First-principles data

At the BKS (force field) level, high quartz (SiO2) shows a ΔE (vs. C2221 phase) of -56.48 meV/atom.